Calculations on C on Si's site with added F near the interface of SiO2 on the polar faces of 4H-SiC (5.8 Å into the 4H-SiC from interface 1, the Si face, (0001), of 4H-SiC against SiO2) with r²SCAN (remark: one site in one model; a metastable level in HSE06; includes a wider rearrangement of the stack; the same calculation in HSE06 missed its lab check) yield a trap energy E<sub>T</sub> − E<sub>V</sub> for the +3/+2 transition, with E<sub>V</sub> of 4H-SiC of 0.62 eV and a trap energy E<sub>T</sub> − E<sub>V</sub> for the +2/+1 transition, with E<sub>V</sub> of 4H-SiC of 0.35 eV.